DD-RSH-CAM run on α-germanium telluride, Sc at the Ge position (Sc_{Ge}) finished: shortest Sc–Te bond length, q = +1 = 2.92 Å, distance of the Sc atom from the lattice site, charge +1 = 0.33 Å
r²SCAN+rVV10 run on bare Ru(0001) surface, band of the C-C stretch of CH bonded to two C and Ru (mixed with the bend of CH bonded to two C and Ru; the 3rd highest in wavenumber of 4 such; one mode per cell) at the reacting site after the step aniline → NHPh* + H* (aniline dissociates at a bond to H), slab model with a cell area of 1.0 nm² (remark: the product may have lower forms) finished: average bond length for the stretching mode = 1.435 Å, Cartesian interatomic force constant along the bond = 26.2 eV/Å², relative weight of the specified vibration in the band = 43 %
r2SCAN meta-GGA run on amorphous phase of In-Ga-Zn-O with 1:4:1 cation stoichiometry, In atom (bonded to 5 O; 2.84 Å from the defect) at an O vacancy (charge +2; the missing O was bonded to 3 Ga; nearest metals Ga at 1.8 Å, Ga at 2.1 Å, Ga at 2.3 Å, In at 2.8 Å and Ga at 3.3 Å) (remark: such values missed their lab check, which had only other elements; a learned potential made the glass; includes a lasting rearrangement of the glass) finished: ¹¹⁵In nuclear quadrupole coupling constant (C_Q) = -95 MHz, quadrupole asymmetry parameter η = 0.86
r²SCAN ΔSCF run on α-quartz SiO2 in P3221, Mg on Si's site next to a vacancy of O, charge -2, atom: Si with 3 O at 1.68 to 1.70 Å, 1.4 Å from the defect (remark: such values missed their lab check; the frozen core may make Si's shifts 10 to 20% too large) finished: binding-energy shift of the Si 2p photoemission peak from its position in the defect-free material = -3.68 eV, Si 2p initial-state CLS vs. defect-free bulk = -3.17 eV, final-state relaxation contribution to the Si 2p BE shift from the perfect-lattice value = -0.51 eV
PBE0-D3(BJ)//ωB97X-D3(BJ) run on gas-phase dissociative ionization e⁻ + MoO2Cl(OEt) → MoO2(OEt) + Cl⁺ + 2 e⁻ (remark: not checked against measurements) finished: 0 K thermochemical limit for the reaction = 17.26 eV
r²SCAN+rVV10 run on 1T-hafnium disulfide, Nb at the Hf position (Nb_{Hf}) finished: shortest Nb–S bond length, q = +1 = 2.47 Å, distance of the Nb atom from the lattice site, charge +1 = 0.03 Å, shortest Nb–S bond length, q = 0 = 2.48 Å, distance of the Nb atom from the lattice site, charge 0 = 0.02 Å, shortest Nb–S bond length, q = -1 = 2.53 Å, distance of the Nb atom from the lattice site, charge -1 = 0.00 Å
r²SCAN+rVV10 run on rock salt AlN with Zn on 4.17% of the cation sites and V on 2.08% of the cation sites, stress-free, one quasi-random Al45Zn2VN48 cell (remark: not checked against measurements) finished: cell length a = 4.050 Å
r2SCAN meta-GGA run on crystalline InGaZnO4 (R3m) containing 4.9×10²⁰ cm⁻³ of substitutional Al on 4% of the Zn positions, crystal with separate Ga and Zn layers, neutral dopants in a periodic supercell, undoped r2SCAN lattice parameters, without SOC (remark: the same calculation in HSE06 missed its lab check) finished: computed energy gap change of the dopant-free host with an equal number of excess electrons in a homogeneous neutralizing background = -0.001 eV, increase in the absorption threshold energy on adding the same number of electrons to the undoped host in jellium = 0.795 eV, optical effective mass for the same electron doping modelled by a uniform neutralising background instead of dopants = 0.354 m₀, unscreened plasma energy ħω_p of the undoped host at the same electron density in jellium = 1.38 eV
rev-vdW-DF2 run on B adlayer on the Cu(111) surface, periodic surface cell of 0.9 square nanometres finished: E_form per adsorbate (mean, 1.1 nm⁻², reference states BH3(g), H2(g)) = 0.87 eV, E_form per adsorbate (mean, 23.3 nm⁻², reference states BH3(g), H2(g)) = -0.78 eV
r²SCAN+rVV10 run on substrate-free Hf0.5Zr0.5O2 film with a thickness of 5 cation layers, cut parallel to the (111) plane of the polar Pca21 crystal, polar axis c, Hf and Zr in alternate planes, with 1 × (O replaced by N on the positive face and H⁺ added on the negative face) per 45 Å² cell (remark: not checked against measurements) finished: bulk-normalized polar displacement at the slab center (component along the bulk polarization) = 103 %, magnitude of the cation off-centring relative to the anions, parallel to the surface, at the centre of the film = 0.239 Å, surface-normal component of the polar displacement at mid-thickness (cations vs. anions, toward the positive face) = 0.176 Å
CCSD(T)//ωB97X-D3(BJ) run on dissociative electron attachment to gas-phase GeF2Cl2 yielding F⁻ and GeFCl2 (remark: not checked against measurements) finished: 0 K thermochemical limit for the reaction = 1.96 eV
rev-vdW-DF2//r²SCAN+rVV10 run on a-Si3N4 with an areal density of 4.3 per nm² for NH2 and 4.3 per nm² for NH, reaction Ru(chd)(CO)3 → RuC9H8O3(NH2)* (in which the surface's Si-N bond parts, with what it took from the surface in brackets; Ru(chd)(CO)3 = tricarbonyl(1,3-cyclohexadiene)ruthenium), 1.16 nm² periodic slab model (remark: r2SCAN+rVV10 missed its lab check on barriers; its edge-sharing tetrahedra may be unusually reactive; one patch of a glass that a learned potential made; the slab has a lower form) finished: ΔE‡ (from the adsorbed state) = 1.63 eV, transition-state level, with the zero of energy at the separated reactants = 0.94 eV
r2SCAN meta-GGA run on amorphous In-Ga-Zn oxide (In:Ga:Zn = 2:1:2), O atom (bonded to 3 In and 1 Zn; 3.43 Å from the defect) at interstitial H (charge -1; as H on metal; nearest metals In at 1.9 Å, In at 2.0 Å, Zn at 3.1 Å, Zn at 3.3 Å and Zn at 3.5 Å) (remark: such values missed their lab check; a learned potential made the glass; usually not the lowest form at this charge; includes a lasting rearrangement of the glass) finished: nuclear quadrupole coupling constant C_Q of ¹⁷O = -2.60 MHz, quadrupole asymmetry parameter η = 0.68
r²SCAN+rVV10 run on substrate-free ZrO2 film with a thickness of 8 cation layers, cut parallel to the (011) plane of the polar Pca21 crystal, Ps along c, 1 × (F⁻ on the + face, H⁺ on the − face) adsorbed per cell of area 38 Å² (remark: not checked against measurements; sensitive to the arrangement of H; the k-mesh can miss a band edge) finished: E_vac − E_CBM(bulk) at the positive polar face = 4.11 eV, EA (bulk band edge, negative polar face) = 1.73 eV
transition-state theory on r²SCAN+rVV10 run on Ge(111) terminated by one H atom per outermost Ge atom, reaction Ge-H* + MoO2Cl2 → Ge-MoO2Cl* + HCl (ligand exchange on a hydrogen-ended surface), 1.25 nm² simulation cell (remark: not checked against measurements) finished: decadic logarithm of the rate per available site in 1/s, from the gas phase over the barrier, at 1 Torr and 100 °C = -10.4, decadic logarithm of the rate per available site in 1/s, from the gas phase over the barrier, at 1 Torr and 200 °C = -7.9, decadic logarithm of the rate per available site in 1/s, from the gas phase over the barrier, at 1 Torr and 300 °C = -6.3, decadic logarithm of the rate per available site in 1/s, from the gas phase over the barrier, at 1 Torr and 400 °C = -5.1, log10 of the rate constant in s⁻¹ from the adsorbed state at 100 °C = -2.4, log10 of the rate constant in s⁻¹ from the adsorbed state at 200 °C = 0.8
r²SCAN+rVV10 run on vitreous TiO2, reaction Ti-O + H2O → Ti-OH + H-O of one molecule with one Ti-O bond, one typical bond, r = 2.02 Å, θ(Ti–O–Ti) = 101°/138° to it, nearest neighbors of attacked Ti: 6 O, of leaving O: 3 Ti (remark: barely checked against measurements; a learned potential made the glass; other bonds change too; probably about 0.2 eV too low, to judge by coupled cluster on molecules; the search is unsure in glasses with a metal; includes the molecule's move from another atom, where it may react more easily; the attacked bond doesn't fully break; a higher saddle may lie on the way) finished: ETS − E(lowest state of the molecule beside the bond) = 0.48 eV